Calculated properties

At the HSE06+D3(BJ) level, a Cl<sub>S</sub> center (site 3 of 3) in WMoS<sub>3</sub>Se [Pmc2<sub>1</sub>] (1 in 12) (remark: doubtful: it includes the strain energy of another functional's geometry) shows a substitution energy of 1.63 eV.